| Formula | Space group | System | Theory | Remark | Result |
|---|---|---|---|---|---|
| bare α-quartz SiO2(0001), closed by siloxane bridges | - | one impact of a neutral 25 eV Ar atom, incident along the normal, on a line that passes 1.66 Å from O at the top and 1.59 Å from O 0.2 Å below the top, slab at 0 K, depths below the host's highest atom, negative above it | r2SCAN molecular dynamics | one trajectory, not a mean | distance from the projectile to its nearest atom (at 1.2 fs) 3.32 Å; distance from the projectile to its nearest atom (at 7.1 fs) 2.78 Å; distance from the projectile to its nearest atom (at 13.1 fs) 2.30 Å; distance from the projectile to its nearest atom (at 19.4 fs) 1.99 Å; distance from the projectile to its nearest atom (at 22.2 fs) 1.93 Å; distance from the projectile to its nearest atom (at 26.8 fs) 1.92 Å |
| Ir(111) (clean) | - | band of the antisymmetric N-C stretch of CH3 bonded to N (mixed with the rock of CH3 bonded to N; the lower in wavenumber of 2 such; 3 modes per cell) at the reacting site after the step Hf(NMe2)4 → Hf(NMe2)3* + NMe2*, 1.0 nm² cell | r2SCAN+rVV10 | such values missed their lab check in r2SCAN+rVV10; the product may have lower forms | harmonic wavenumber (intensity-weighted mean) 1029 cm-1; harmonic wavenumber with D in place of H 806 cm-1 |
| HZO | Pc | defect pair of an Y dopant on a Zr site and an Al dopant on a Hf site, polar orthorhombic phase, Hf and Zr in alternate (001) planes, charge -2, atom: O with 1 Al at 1.86 Å, 1 Hf at 2.07 Å and 1 Y at 2.32 Å, 1.9 Å from the defect | HSE06 ΔSCF on r2SCAN geometries | such values missed their lab check | core-level O 1s binding-energy shift (relative to the same site in the perfect crystal) -0.74 eV; core-level O 1s binding-energy shift (relative to the mean over O's sites in the perfect crystal) -0.98 eV |
| gaseous Si(NCO)2 | - | name: bis(isocyanato)silicon | binary-encounter-Bethe (BEB) theory on G0W0 levels//ωB97X-D3(BJ) | not checked against measurements | electron energy at the peak of the ionization cross section 84 eV |
| alpha-aluminum oxide | R-3c | defect pair of a Zr dopant on an Al site and a Zn dopant on an Al site, in its lowest form at each charge | HSE | its two charges lie on unlike sites or axes; not checked against measurements | transition level above valence band (+1/0) 0.59 eV; pressure coefficient of the transition level's height above the valence band (+1/0) -1 meV/GPa; pressure coefficient of the transition level's depth below the conduction band (+1/0) 52 meV/GPa |
| a-GeSe2 | - | reaction Ge-Se + HF → Ge-F + H-Se of one molecule with one Ge-Se bond, at one 2.38 Å bond picked as typical, with the attacked Ge bonded to 4 Se, and the leaving Se to 2 Ge at an angle of 80° to the bond, in the product | r2SCAN+rVV10 | a learned potential made the glass | distance from the attacked Ge to the leaving Se 3.32 Å; distance from the attacked Ge to the molecule's F 1.77 Å; distance from the molecule's F to the transferred H 4.20 Å; distance from the leaving Se to the transferred H 1.48 Å |
| tetragonal ditantalum silicide | I4/mcm | suspended 0.65 nm diameter [110]-oriented nanowire, 18 atoms per repeat, as Ta12Si6 | RPBE on rescaled r2SCAN geometries | this method missed its lab check on elements' work functions; counted from a Fermi level inside its gap | work function 3.73 eV |
| gaseous InH2(OH2) | - | name: aquadihydridoindium | binary-encounter-Bethe (BEB) theory on G0W0 levels//ωB97X-D3(BJ) | not checked against measurements | total electron-impact ionization cross section at 50 eV 7.96 Å²; total electron-impact ionization cross section at 70 eV 8.31 Å²; total electron-impact ionization cross section at 100 eV 8.08 Å²; total electron-impact ionization cross section at 200 eV 6.60 Å²; total electron-impact ionization cross section at 500 eV 4.06 Å²; total electron-impact ionization cross section at 1000 eV 2.52 Å² |